Calculated properties

Task: estimate the DFT-r2SCAN result for ZrGeTe (P4/nmm) (remark: without LO-TO splitting).
Answer: top zone-centre optical mode 241 cm^-1

Task: estimate the PET-OMat-S (machine-learned potential) result for Ta$_2$Mo$_3$CN$_4$ (P3m1) (remark: without LO-TO splitting).
Answer: top zone-centre optical mode 696 cm^-1

Q: What does PET-MAD-S 1.6 (machine-learned potential) give for AlB2-type TaB2 (P6/mmm) (remark: without LO-TO splitting)?
A: The top zone-centre optical mode is 829 cm^-1.

Q: What does PET-OMat-S (machine-learned potential) give for CoTiNiAl (Pmmm) (remark: without LO-TO splitting)?
A: The top zone-centre optical mode is 338 cm^-1.